Calculated properties

compound  space group  system  method  remark  result
TiSi2 (010) (Cmcm)/tetragonal CuAlTe2 (110) stack  -  -  r2SCAN+rVV10  this method failed a lab check: work of separation  work of separation 1.41 J/m²
Zr5Ge3 on Ge(110)  -  -  r²SCAN  -  interface energy 0.721 J/m²
monoclinic Pb2O3 (10-2)/trigonal SiO2 (10-10) heterointerface  -  -  r2SCAN+rVV10 with HSE06 band edges  -  valence offset (film less substrate) 1.41 eV; conduction offset (film less substrate) -4.47 eV
MgPd11P2  P4/mmm  (100) surface  r²SCAN  -  surface energy 1.53 J/m2
In0.625Ga0.375As0.875P0.125/Al0.6875In0.3125As heterostructure, pseudomorphic on InP(001)  -  -  HSE06 with spin–orbit coupling  -  electron barrier from the first layer into the second 0.802 eV; hole barrier from the first layer into the second 0.248 eV; calculated first layer's gap 0.659 eV; calculated second layer's gap 1.71 eV
trigonal Ge3N4 (10-10)/tetragonal CuInS2 (101) stack  -  -  r2SCAN+rVV10  -  work of separation 1.13 J/m²; shortest distance across 2.06 Å; interface dipole -1.24 eV
TaWC2  P-6m2, No. 187  -  r²SCAN  -  bulk modulus 348 GPa
PdS2/PtTe2 bilayer  -  -  r2SCAN+rVV10  -  binding energy 16.0 meV/Å²; spacing 3.37 Å; interface dipole -0.00171 eV
Sr4Cd4SbAs3F4  P4mm  -  r2SCAN+rVV10  -  formation energy -2.05 eV/atom
cubic KCl (100)/tetragonal InGaSb2 (001) [zincblende (100)] stack  -  -  r2SCAN+rVV10  -  work of separation 0.314 J/m²; shortest distance across 2.96 Å; interface dipole -1.08 eV
Hf3P(021) surface  Cmcm, No. 63  -  r²SCAN  -  work function 3.71 eV
orthorhombic PtGe (001)/monoclinic Al2O3 (100) stack  -  -  r2SCAN+rVV10  -  shortest distance across 2.55 Å; interface dipole 0.847 eV
tetragonal Mo2B (001)/cubic CaS (100) stack  -  -  r2SCAN+rVV10  -  shortest distance across 2.55 Å; interface dipole 2.46 eV
tetragonal Ba2ZrS4 (110)/tetragonal Bi2O2Se (112) stack  -  -  r2SCAN+rVV10  -  work of separation 0.548 J/m²; shortest distance across 2.63 Å; interface dipole 0.935 eV
ZrTi4N  C2/c, No. 15  -  r²SCAN  -  formation energy -0.68 eV/atom
tetragonal InGaAs2 (100) [zincblende (110)]/trigonal Mg3Sb2 (0001) stack  -  -  r2SCAN+rVV10  -  work of separation 0.916 J/m²; shortest distance across 2.55 Å; interface dipole 1.23 eV
ErTaIr6(211) surface  P4/mmm, No. 123  -  r²SCAN  -  surface energy 2.62 J/m2
cubic Au (100)/tetragonal InGaP2 (001) [zincblende (100)] stack, coincidence cell 4  -  -  r2SCAN+rVV10  -  shortest distance across 2.46 Å; interface dipole 0.481 eV
orthorhombic ScAlN2 (110) [wurtzite (10-10)]/cubic SiGe (110) heterointerface  -  -  r2SCAN+rVV10 with HSE06 band edges  -  valence offset (film less substrate) -2.30 eV; conduction offset (film less substrate) 0.902 eV
Fd-3m C(111) on P-3m1 La2O3(0001)  -  -  r2SCAN+rVV10  -  shortest distance across 1.46 Å
orthorhombic YSi (111)/tetragonal ZnF2 (110) stack  -  -  r2SCAN+rVV10  this method failed a lab check: work of separation  work of separation 1.45 J/m²
cubic CaF2 (111)/cubic Na2Te (111) heterointerface  -  -  r2SCAN+rVV10 with HSE06 band edges  -  valence offset (film less substrate) -5.25 eV; conduction offset (film less substrate) 1.52 eV
cubic Li3Sb (110)/cubic CdTe (110) stack  -  -  r2SCAN+rVV10  -  work of separation 1.04 J/m²; shortest distance across 2.78 Å; interface dipole -0.0859 eV
ZnGaTiN3  Cc, No. 9  -  DD-RSH-CAM with spin-orbit coupling  -  calculated excess of the least direct gap over the band gap by DD-RSH-CAM 0.10 eV